First-principles data

formula, symmetry, case, experiment, theory, remark, electron effective mass [m_e]
ordered FeI2.5Br0.5, Cm, -, -, r²SCAN+rVV10, doubtful, 1.62
C5FeO5, C2/c, -, -, rVV10, -, 4.64
WSe2, P-6m2, at 1 GPa, -, rev-vdW-DF2, -, 0.48
CdB2O4, Cccm, -, -, r²SCAN-L, -, 0.51
Al2TeO6, P-31m, +1.5% biaxial strain in the (11-20) plane, -, HLE16, -, 0.34
C6H2I2N2O, P212121, -, -, r²SCAN+D3(BJ), doubtful, 5.76
Cd2Zn4Se3S3, P1, -, -, r2SCAN, -, 0.14
CsCl-type TlBr, -, -, "electron mass = 0.52 m_e (polaron mass, low temperature, cyclotron resonance)", LDA, -, 0.15